Simulation summary

An O atom (bonded to 2 In and 1 Zn at 2.03 to 2.13 Å) in low-density amorphous structure of InGaZnO4 at 4.75 grams per cubic centimetre (pristine structure from quench run 5) was studied in HSE06 on r2SCAN geometries (remark: such values missed their lab check; a learned potential made the glass), where its C_Q(¹⁷O) equals 4.22 MHz.

Within r2SCAN on HSE06 geometries, Os substituting for Si in alpha-quartz silicon(IV) oxide (charge +1, spin 1/2, about C2 symmetry, nucleus: O with 2 Si at 1.60 to 1.63 Å, 3.47 Å from the atom with the most spin, mean of 2 alike) is found to have an eQV_zz/h at the ¹⁷O nucleus of -5.12 MHz and a Voronoi spin population of the atom of 0.001 electrons.

The reaction C2H5O* → C2H5* + O* at a full inhibitor layer of ethanol (bound by EtOH → C2H5O* + ½ H2; 5.7 per nm²) on bare Ru(0001) (1.57 nm² cell) was studied in r2SCAN+rVV10 (remark: this method missed its lab check on layers' densities and losses; the products may lie far above their lowest places; the reference surface relaxed to a lower form), where its energy change of reaction, with the products still adsorbed equals 0.29 eV.